According to DFT (r2SCAN), a lutetium-for-hafnium substitution in NaBiHf₂O₆ in C2/m, No. 12 (1 out of 6) has a total magnetic moment per cell of 1 μ_B and a largest atomic spin magnetic moment of 0.272 μ_B.

At the r2SCAN+rVV10 level, a neutral oxygen monovacancy in RaFeTeO₆ in P312, No. 149 (27-atom supercell) (remark: doubtful: the cell isn't fully relaxed) shows a total magnetic moment per cell of 12 μ_B and a largest atomic spin magnetic moment of 3.232 μ_B.

At the DFT (LDA) level, a titanium-for-barium substitution in BaSi₂ in P4₃32, No. 212 (1 out of 8) (remark: doubtful: the moment doesn't fit the electron count, so bands are partly filled on this k-mesh) shows a total magnetic moment per cell of 1.59 μ_B and a largest atomic spin magnetic moment of 0.818 μ_B.

According to hybrid DFT (HSE06), a neutral Np vacancy in NpN in Fm-3m (32-atom cell) (remark: doubtful) has a total magnetic moment per cell of 50.61 μ_B.

At the DFT (r2SCAN) level, a neutral phosphorus monovacancy (next to 3 B and 1 Ga) in Ga₂BP₃ in P3m1, No. 156 (24-atom supercell) shows a total magnetic moment per cell of 1 μ_B and a largest atomic spin magnetic moment of 0.222 μ_B.

At the rVV10 level, a phosphorus-for-selenium substitution (site 3 of 4) in ordered SnS₁.₂Se₀.₈ in Cm, No. 8 (1 out of 8) (remark: doubtful: it relaxed to a cell whose proportions differ from the given one's by over 8%) shows a total magnetic moment per cell of 0.333 μ_B and a largest atomic spin magnetic moment of 0.083 μ_B.

At the hybrid DFT (HSE06) level, a cadmium-for-indium substitution (site 3 of 4) in In₂AlP₃ in P3m1, No. 156 (1 out of 16) (remark: doubtful) shows a total magnetic moment per cell of 0.000 μ_B and a largest atomic spin magnetic moment of 0.000 μ_B.

According to rVV10, Hg substituting for Ag in AgNCO in P21/m (1 in 8) has a total magnetic moment per cell of 1 μ_B and a largest atomic spin magnetic moment of 0.252 μ_B.

At the r2SCAN+D3(BJ) level, a mercury-for-gallium substitution (site 2 of 3) in In₂Ga₅Sb₇ in I4̄m2, No. 119 (1 out of 10) (remark: doubtful) shows a total magnetic moment per cell of 0.407 μ_B and a largest atomic spin magnetic moment of 0.048 μ_B.

According to BEEF-vdW, a hafnium-for-yttrium substitution in thortveitite-type Y₂Si₂O₇ (1 out of 6) has a total magnetic moment per cell of 0.999 μ_B and a largest atomic spin magnetic moment of 0.539 μ_B.

According to hybrid DFT (HSE06), O substituting for N in Ca2BeN2 in I4/mmm (1 in 10) (remark: doubtful) has a total magnetic moment per cell of 0.250 μ_B and a largest atomic spin magnetic moment of 0.009 μ_B.

At the DFT (r2SCAN) level, a neutral boron monovacancy (next to 1 As and 3 P) in B₄P₃As in Amm2, No. 38 (32-atom supercell) (remark: doubtful: the moment doesn't fit the electron count, so bands are partly filled on this k-mesh) shows a total magnetic moment per cell of 1.227 μ_B and a largest atomic spin magnetic moment of 0.191 μ_B.

At the HSE12s level, a neutral Sr-on-Ir antisite in Sr2CeIrO6 in P21/c (40-atom cell) shows a total magnetic moment per cell of 5 μ_B and a largest atomic spin magnetic moment of 1.281 μ_B.

At the LDA+U level, a niobium-for-indium substitution in 3R-CuInO₂ (25% Nb-doped) (remark: doubtful: the moment doesn't fit the electron count, so bands are partly filled on this k-mesh) shows a total magnetic moment per cell of 1.291 μ_B and a largest atomic spin magnetic moment of 0.828 μ_B.

At the DFT-PBEsol level, a germanium-for-phosphorus substitution in dittmarite-type KH₂CoPO₅ (1 out of 4) shows a total magnetic moment per cell of 13 μ_B and a largest atomic spin magnetic moment of 2.666 μ_B.

According to r2SCAN+rVV10, a manganese-for-zinc substitution (site 1 of 2) in ordered Cd₀.₂Hg₀.₄Zn₀.₄Se in Cm, No. 8 (1 out of 6) has a total magnetic moment per cell of 5 μ_B and a largest atomic spin magnetic moment of 4.440 μ_B.